DFT results

SrAu3Ga2 (space group P6/mmm) by GGA-PBEsol → elastic constant C33 165.4 GPa, elastic constant C44 34.09 GPa, polycrystalline Poisson's ratio ν (Hill average) 0.354, longitudinal acoustic velocity (polycrystalline average) 3.393 km/s, v_t (polycrystal) 1.614 km/s, Debye temperature from elastic constants 198.6 K
Hf6Ga2C (space group P4/mmm), on the lattice of Ti6Ga2C by GGA-PBEsol → elastic constant C33 346.1 GPa, elastic constant C44 128.5 GPa, polycrystalline Poisson's ratio ν (Hill average) 0.309, longitudinal acoustic velocity (polycrystalline average) 5.341 km/s, v_t (polycrystal) 2.809 km/s, Debye temperature from elastic constants 381.5 K
Sc2CuAl3 (space group P3m1) by GGA-PBEsol → elastic constant C33 89.82 GPa, elastic constant C44 70.65 GPa, polycrystalline Poisson's ratio ν (Hill average) 0.222, longitudinal acoustic velocity (polycrystalline average) 6.598 km/s, v_t (polycrystal) 3.945 km/s, Debye temperature from elastic constants 502.7 K
HfCr3Al2C2 (space group P3m1) by GGA-PBEsol → elastic constant C33 318.1 GPa, elastic constant C44 139.3 GPa, polycrystalline Poisson's ratio ν (Hill average) 0.214, longitudinal acoustic velocity (polycrystalline average) 6.997 km/s, v_t (polycrystal) 4.221 km/s, Debye temperature from elastic constants 605.8 K
MgBi2O6 (space group P-31m) by r²SCAN → elastic constant C33 121.3 GPa, elastic constant C44 52.18 GPa, polycrystalline Poisson's ratio ν (Hill average) 0.297, longitudinal acoustic velocity (polycrystalline average) 4.820 km/s, v_t (polycrystal) 2.592 km/s, Debye temperature from elastic constants 367.6 K
YScSe (space group P4/nmm), on the lattice of YScTe by r²SCAN → elastic constant C33 70.75 GPa, elastic constant C44 33.59 GPa, polycrystalline Poisson's ratio ν (Hill average) 0.191, longitudinal acoustic velocity (polycrystalline average) 4.002 km/s, v_t (polycrystal) 2.474 km/s, Debye temperature from elastic constants 277.3 K
SiSn (space group P63mc) by DFT-LDA → elastic constant C33 135.8 GPa, elastic constant C44 33.62 GPa, polycrystalline Poisson's ratio ν (Hill average) 0.241, Vickers hardness (empirical model) 6.050 GPa, longitudinal acoustic velocity (polycrystalline average) 5.060 km/s, v_t (polycrystal) 2.955 km/s
Ga3PAs2 (space group I-4m2) by GGA-PBEsol → elastic constant C33 116.7 GPa, elastic constant C44 58.68 GPa, polycrystalline Poisson's ratio ν (Hill average) 0.241, Vickers hardness (empirical model) 7.001 GPa, longitudinal acoustic velocity (polycrystalline average) 5.235 km/s, v_t (polycrystal) 3.059 km/s
Pt8Li (space group I4/mmm) by r²SCAN → elastic constant C33 329.3 GPa, elastic constant C44 114.6 GPa, polycrystalline Poisson's ratio ν (Hill average) 0.329, longitudinal acoustic velocity (polycrystalline average) 4.334 km/s, v_t (polycrystal) 2.187 km/s, Debye temperature from elastic constants 297.2 K
CaPtPdGe2 (space group I-4m2) by r²SCAN → elastic constant C33 159.1 GPa, elastic constant C44 36.60 GPa, polycrystalline Poisson's ratio ν (Hill average) 0.382, longitudinal acoustic velocity (polycrystalline average) 3.976 km/s, v_t (polycrystal) 1.741 km/s, Debye temperature from elastic constants 220.0 K
Sc4Sb2PSe (space group P4/mmm), on the lattice of Sc4As2PSe by HSE → elastic constant C33 307.0 GPa, elastic constant C44 41.00 GPa, polycrystalline Poisson's ratio ν (Hill average) 0.277, longitudinal acoustic velocity (polycrystalline average) 6.271 km/s, v_t (polycrystal) 3.481 km/s, Debye temperature from elastic constants 426.4 K
Ni3CuAl2 (space group P3m1) by HSE → elastic constant C33 292.8 GPa, elastic constant C44 57.67 GPa, polycrystalline Poisson's ratio ν (Hill average) 0.338, longitudinal acoustic velocity (polycrystalline average) 5.668 km/s, v_t (polycrystal) 2.807 km/s, Debye temperature from elastic constants 409.8 K